First-principles data

According to DFT-r2SCAN, Cu substituting for Pd in Co3Pt2Pd2Ni (space group P-4m2) (1 in 8) has a unit-cell edge length c of 7.295 Å, an average distance from the dopant site to its 12 nearest neighbors of 2.614 Å and a relative change in volume per atom of -0.480 %.